When Ga2MnTa3C2 (P3m1) is calculated with DFT-r2SCAN, the zz component of the Mn electric-field-gradient tensor in its principal axis system is -0.29 ×10²¹ V/m², the Mn-site field-gradient asymmetry parameter is 0.00, the magnitude of the Mn quadrupole coupling constant is 2.31 MHz and the highest Mn NQR frequency is 0.694 MHz.